At the r2SCAN+U level, Cu2SiO4 (space group P42/mcm, no. 132) shows an E_form of -1.70 eV per atom.
At the DFT (r2SCAN) level, ScMnPt2 (space group P4/mmm, no. 123) shows a density ρ of 12.77 g/cm^3, a formation energy ΔE_cp relative to the most competing phases of -8 meV per atom, a cohesion energy of 5.70 eV per atom and a total density of states (TDOS) at E_F of 0.30 per eV per atom.